Simulation summary

Calculations on V6CrHg2 (I4/mmm) with r²SCAN, with faces that a learned potential relaxed and DFT didn't yield an energy of formation of a 5 nm nanocrystal based on surface slabs optimised with an ML potential instead of DFT of 0.296 eV per atom. With r2SCAN, we obtain for ScRu2Sn (Fm-3m) a density ρ of 9.35 g cm⁻³, an E_hull (compound itself excluded from the hull) of -35 meV/atom, a cohesive energy of the solid of 5.51 eV per atom and a total density of states (TDOS) at EF of 0.90 per eV per atom. With r2SCAN, we obtain for Ti7N8 (Fmm2) a G of 173 GPa and a Young's modulus of 423 GPa. With r2SCAN, we obtain for ScHfN2 (P4/nmm) a ΔHf of -2.1 eV per atom.